Crystal	Space group	System	Functional	Remark	Result
hexagonal Zn4As2Se	P-6m2	-	PBEsol	-	density of states N(E) averaged over approximately E_F ± 0.2 eV 0.071 states/eV per atom
monoclinic Pt4SiGe3	Pm	-1% biaxial strain parallel to (100)	r2SCAN	-	density of states N(E) averaged over approximately E_F ± 0.2 eV 0.218 states/eV per atom
CuBiO2	P4mm	-	optB88-vdW	-	density of states N(E) averaged over approximately E_F ± 0.2 eV 0.198 states/eV per atom; Fermi-surface average of v_F 4.993 10⁵ m/s
tetragonal NiPb3P4	I-42m	at 4 GPa	SCAN	-	density of states N(E) averaged over approximately E_F ± 0.2 eV 0.207 states/eV per atom
ZrWC2	Pmm2	-2% uniaxial strain along [001]	PBE	-	density of states N(E) averaged over approximately E_F ± 0.2 eV 0.748 states/eV per atom; Fermi-surface average of v_F 2.955 10⁵ m/s; E(ε) − E(0) 5.769 meV per atom; uniaxial stress (tension positive) -7.764 GPa
MoS2	-	sheet	PBE	-	density of states N(E) averaged over approximately E_F ± 0.2 eV 0.482 states/eV per atom
tetragonal Pb2HfNbO6	P4/mmm	+0.75% biaxial strain parallel to (100)	PBE	doubtful	density of states N(E) averaged over approximately E_F ± 0.2 eV 0.359 states/eV per atom
trigonal HfVS4	P-3m1	-	rev-vdW-DF2	doubtful	density of states N(E) averaged over approximately E_F ± 0.2 eV 0.278 states/eV per atom; spin polarization near the Fermi level 85.98 %
tetragonal ThPt2Si2	I4/mmm	-1.2% biaxial strain parallel to (100)	LAK	-	density of states N(E) averaged over approximately E_F ± 0.2 eV 0.432 states/eV per atom
orthorhombic AlAg	Cmmm	at the lattice parameters of IrAg	PBE	-	density of states N(E) averaged over approximately E_F ± 0.2 eV 0.306 states/eV per atom; Fermi-surface average of v_F 11.11 10⁵ m/s
Al2Se2Te	R3m	-	LDA	-	density of states N(E) averaged over approximately E_F ± 0.2 eV 0.207 states/eV per atom
rhombohedral Sn2Si3C2Ge3	R3m	+2.4% biaxial strain parallel to (0001)	PBEsol	-	density of states N(E) averaged over approximately E_F ± 0.2 eV 0.126 states/eV per atom; E(ε) − E(0) 11.00 meV per atom; direction-averaged in-plane stress σ_ip (positive for tension) 3.842 GPa
hexagonal Ni4AlAs3	P-6m2	-	PBE	-	density of states N(E) averaged over approximately E_F ± 0.2 eV 0.547 states/eV per atom
Fe2Ni2N	P4/mmm	+2.4% biaxial strain in the (001) plane	PBEsol	-	density of states N(E) averaged over approximately E_F ± 0.2 eV 0.923 states/eV per atom; spin polarization near the Fermi level -63.95 %; largest single-site spin moment (m_max) 3.092 μB
hexagonal Co2RuCu	P-6m2	-	PBEsol	-	density of states N(E) averaged over approximately E_F ± 0.2 eV 0.978 states/eV per atom; Fermi-surface average of v_F 3.157 10⁵ m/s; spin polarization near the Fermi level -24.49 %; largest single-site spin moment (m_max) 1.289 μB
tetragonal Ba2RuSnO6	P4/mmm	+1% biaxial strain parallel to (001)	LDA	-	density of states N(E) averaged over approximately E_F ± 0.2 eV 0.478 states/eV per atom